compound; symmetry; system; method; remark; result
MgGeN₂; No. 122; temperature: 300; r²SCAN; -; lattice thermal conductivity κL in the c direction at room temperature from the phonon BTE with the r2SCAN functional 70.88 W/m-K
FeMgPrCaO₆; No. 4; -; r²SCAN; -; incompressibility 157 GPa
Al₄Mg₃N₆; No. 164; -; GW (G0W0 from r2SCAN); -; calculated E_gap 2.22 eV
BiNaS₂; No. 166; -; r²SCAN; -; volume per atom 23.9 Å³ per atom
PdLi₂H₄; No. 64; -; r²SCAN; -; volume per atom 8.7 Å³ per atom
LuS₂ (011) surface; No. 14; -; r2SCAN+rVV10; may be polar; γ_surf 0.87 J/m^2
AuBa₂P (211) surface; No. 225; -; r2SCAN+rVV10; -; γ_surf 0.73 J/m^2
Al₄PtNi₃; No. 123; -; r²SCAN; -; "phonon-limited resistivity at room temperature along the most conductive direction (r2SCAN) 10.51 uOhm cm; maximum-to-minimum directional resistivity ratio from the r²SCAN functional 1.32; r2SCAN electron-phonon resistivity at 77 K in the Ziman approximation 2.27 uOhm cm; temperature coefficient of resistivity (TCR) due to electron-phonon scattering at room temperature, calculated with r2SCAN 0.352 % per K; Drude relaxation time at room temperature 9.7 fs; unscreened plasma frequency ωp from the r²SCAN functional 6.66 eV"
W2RhPt3; Pmn21; -; Ziman's formula (on r2SCAN's electron-phonon coupling, with PBEsol's spin-orbit correction); -; temperature coefficient of the phonon-limited resistivity at room temperature (r2SCAN, with any spin-orbit correction) 0.353 % per K
ReWBa₂Rb₃SiO₁₂; No. 2; -; r2SCAN0; -; net magnetic moment μ 0.00 μ_B/atom
Ni₆FeMn; No. 225; -; r²SCAN; -; enthalpy of formation -0.18 eV/atom
AlH₂SI₃; No. 4; -; HSE06; -; calculated minimum direct band gap 4.40 eV
ThPb₅K₃F₁₇ (121̄) surface; No. 6; -; r²SCAN; -; γ_surf 0.37 J/m^2
SiB₄O₈; No. 31; -; r²SCAN; -; volume per atom 9.3 Å³ per atom
ordered TlAgHg₀.₅Zn₁.₅As₂Se₆; No. 5; -; r2SCANh; -; "calculated minimum direct band gap 1.99 eV; crystal density 5.92 g/cc; energy above the convex hull of competing phases -4 meV/atom"
PbRa₂; No. 62; -; HSE06; -; calculated E_gap 0.00 eV